Simulation summary

C19H24N4O2 (space group P1, triclinic)
functional: r²SCAN+rVV10
electrons per atom (filled shells, C 2p): 2.8
band centre from the valence band top (filled shells, C 2p): -4.75 eV
electrons per atom (filled shells, H 1s): 0.7
band centre from the valence band top (filled shells, H 1s): -5.65 eV
electrons per atom (filled shells, O 2p): 4.8
band centre from the valence band top (filled shells, O 2p): -3.05 eV